Simulation summary

C20H16MnN6O10 [P-1] / hybrid DFT (HSE06) / computed E_gap: 3.45 eV